First-principles data

Within HSE06 ΔSCF, a Hf atom (bonded to 5 O at 2.03 to 2.37 Å and 1 N at 2.12 Å; bonded to the added N; 0.5 Å into the amorphous HfO2 from the interface) at an O vacancy with added N (charge -1; at the interface) in a stack of a-HfO2 on a-In2O3 (remark: atoms' shifts narrowly missed their lab check; one small model of the interface; the frozen core made Hf's shifts 21% too large in test molecules) is found to have a core-level Hf 4f binding-energy shift (relative to the same atom without the defect) of -0.66 eV.
Within dielectric-dependent r2SCAN hybrid on r2SCAN geometries, interstitial H at the perfect 60° dislocation in Si (Fd-3m) (Burgers vector 1/2⟨110⟩, line along ⟨110⟩, glide plane (111), core structure: glide set, with a 5/7 ring and its core atoms paired along the line, one defect per 15.4 Å of line) (remark: the same calculation in r2SCAN missed its lab check) is found to have a binding energy to the dislocation (positive if they attract, Fermi level at mid-gap, charge 0 at the core and +1 in the bulk) of 0.88 eV.
Within r2SCAN, nickel replacing niobium in NbAl3 (I4/mmm) (remark: not checked against measurements) is found to have a solution energy (against bulk Ni and bulk Nb) of 1.65 eV.
Within DLPNO-CCSD(T)/CBS//B3LYP-D4 plus ωB97M-V/SMD solvation with no outer waters, the aqueous equilibrium [Zn(H2O)6]²⁺ + C4H13N3 ⇌ [Zn(C4H13N3)(H2O)3]²⁺ + 3 H2O (ligand, in any protonation state: diethylenetriamine) (remark: the same calculation in ωB97M-V/SMD missed its lab check; the method's mean absolute error on like measurements is 9.5 log units) is found to have a log10 of the binding constant at 25 °C of 18.7.
Within r2SCAN with HSE06 band edges, bismuth replacing aluminum in luzonite Ga3AlAs4 (P-43m) (ordered alloy) (remark: spin-orbit coupling matters here, and is left out) is found to have a transition level above valence band (+2/+1) of 0.36 eV, a transition level below conduction band (+2/+1) of 1.31 eV, a transition level above valence band (+1/0) of 0.91 eV and a transition level below conduction band (+1/0) of 0.77 eV.
neutral Ge–Si bond hydrolysis in Ge(SiH3)(OH)2–SiH3 (SiGe cluster model) in water (model with 4 extra explicit waters, reacting associatively in pure water) was studied in ωB97M-V/SMD//B3LYP-D4 (remark: this method missed its lab check; ωB97M-V's barriers for Ge and SiGe are far above those from measured etch rates), where its Gibbs energy barrier at 25 °C (largest rise from the reactants or any minimum reached first) equals 157.3 kJ/mol and its log10 of the Eyring rate per bond in s⁻¹ (25 °C, in pure water) equals -14.8.
Within optB86b-vdW, monolayer boron phosphide on a polar monolayer of α-In2Se3-type Ga2S3 (2×2 on √3×√3 cells, rotated by 30°, the polar layer strained to fit, the polar layer's dipole away from boron phosphide, which lies on its sixfold side) (remark: not checked against measurements; rough, as the gap is nearly or fully closed) is found to have a valence band maximum relative to the vacuum above of -5.334 eV and a conduction band minimum relative to the vacuum above of -5.310 eV.
solid Cr(C6H9)(C5H5)(CO)2 (C6H9 has SMILES C1=CCCC[CH-]1) (crystal of discrete molecules packed in P21/c, 4 f.u. in the primitive cell) was studied in rev-vdW-DF2 (remark: this method missed its lab check on differences between like compounds; melting and decomposition are ignored; this method overstates metal-organics' vapor pressures, on average over tenfold; this functional's sublimation energies depend on the pseudopotentials), where its log10 of the vapor pressure in Pa (25 °C) equals -1.7, its log10 of the vapor pressure in Pa (50 °C) equals -0.3, its log10 of the vapor pressure in Pa (100 °C) equals 1.8, its log10 of the vapor pressure in Pa (150 °C) equals 3.5 and its sublimation temperature at a vapor pressure of 1 Torr equals 381 K.
cubic BN (F-43m) with a 3.12% Ge fraction on the N sublattice (2.7×10²¹ cm⁻³) (periodic doping, neutral charge state, lattice vectors held at pristine r2SCAN values, 3m symmetry at the dopant, SOC off) was studied in r2SCAN (remark: not checked against measurements; another form is close in energy, and other methods may prefer it), where its share of the conduction band edge on Ge equals 3.9 % and its spin splitting of the conduction band edge (minority minus majority) equals 0.035 eV.
Within r2SCAN, bulk BAs (F-43m) in which Cd substitutes for 6.25% of the B (N_Cd = 2.3×10²¹ cm⁻³) (neutral dopants on a regular lattice, r2SCAN cell of the dopant-free crystal, SOC off) (remark: the same calculation in HSE06 missed its lab check) is found to have a calculated change in the band gap (undoped host with as many holes in jellium) of 0.038 eV, an optical effective mass (undoped host with as many holes in jellium) of 0.381 m_e and a unscreened plasma energy (undoped host with as many holes in jellium) of 2.87 eV.
a shorted capacitor of polar (Pca21) Hf0.5Zr0.5O2 (001) between V-ended VN(111) electrodes (8 cation planes thick, ordered alloy, rock-salt VN strained to fit the film, abrupt single-domain model, polarization counted from cubic fluorite, polarized from bottom to top, with one O moved from the film's outermost layer into the electrode at the top interface, one per 79 Å², neutral cell, planes counted from the interface that the polarization points away from) was studied in r2SCAN+rVV10 (remark: not checked against measurements; an electrode reconstructed; the vacancy moved or changed its form; the defect may be spread over several sites), where its out-of-plane polar cation-anion offset in cation plane 2 equals 0.30 Å, its out-of-plane polar cation-anion offset in cation plane 3 equals 0.31 Å, its out-of-plane polar cation-anion offset in cation plane 4 equals 0.31 Å, its out-of-plane polar cation-anion offset in cation plane 5 equals 0.32 Å, its out-of-plane polar cation-anion offset in cation plane 6 equals 0.32 Å and its out-of-plane polar cation-anion offset in cation plane 7 equals 0.32 Å.
Within PBEsol, the band of the rock of CH3 bonded to Si (the lower in wavenumber of 2 such; one mode per cell) at the reacting site after the step O-H* + O-SiMe2(NMe2)* → (O)2SiMe2* + HNMe2 (earlier: SiMe2(NMe2)2 binds at O-H and loses NMe2 as HNMe2) on amorphous InGaZnO4 slab bearing 6.9 OH per square nanometer of surface (slab model with a cell area of 1.2 nm²) (remark: not checked against measurements; one small patch, and a learned potential made the glass; the product may have lower forms; rough, from few k-points) is found to have an infrared intensity (per cell, summed over both in-plane directions) of 1.3 km/mol.
Within TASK, a near-interface P_C defect in SiO2/4H-SiC(11-20) (2.1 Å into the 4H-SiC from interface 1) (remark: one site in one model; shallow levels aren't counted) is found to have a stable charge with the Fermi level at the VBM of 4H-SiC of 1 e and a stable charge with the Fermi level at the CBM of 4H-SiC of -1 e.
Si on In's site next to interstitial H in zinc-blende InP (F-43m) (charge 0, C3v symmetry, local vibrational mode: the 3rd highest of 7, 2-fold degenerate) was studied in HSE06 at r2SCAN's lattice, where its harmonic wavenumber (64-site cell, one k-point) equals 442 cm-1.
Within ωB97M-V/C-PCM//B3LYP-D4, the aqueous cleavage of the Si-H bond of SiH(OH)2-H by F⁻ (3 further explicit waters, etchant at 1 mol/L, associative path) (remark: this method missed its lab check) is found to have a Gibbs energy of the reactant complex relative to the separated reactants (25 °C) of 10.1 kJ/mol, a Gibbs energy of the first transition state relative to the separated reactants (Si-F forms, 25 °C) of 39.8 kJ/mol, a Gibbs energy of the first intermediate relative to the separated reactants (adduct, 25 °C) of 20.6 kJ/mol, a Gibbs energy of the second transition state relative to the separated reactants (Si-H breaks, 25 °C) of 63.1 kJ/mol, a Gibbs energy of the second intermediate relative to the separated reactants (with the bond broken and a new group on the center, 25 °C) of 41.7 kJ/mol and a Gibbs energy of the product complex relative to the separated reactants (25 °C) of -68.4 kJ/mol.
A C atom (in C2H6AlO; bonded to 3 H and C) of the adsorbed product of the step O-AlEt2* + H2O → O-AlEt(OH)* + C2H6 (earlier: AlEt3 monomer binds at O-H and loses Et as C2H6) on amorphous Ta2O5 with 4.7 OH per nm² (coverage 0.79 per nm²) was studied in HSE06 ΔSCF on r2SCAN+rVV10 geometries (remark: its lab check passed, but had no case like this; one small patch, and a learned potential made the glass; the surface is metastable, as it has a lower form; the product may have lower forms), where its core-level C 1s binding energy (from the vacuum level of the adsorbate-free surface, calibrated to one measured line) equals 289.13 eV.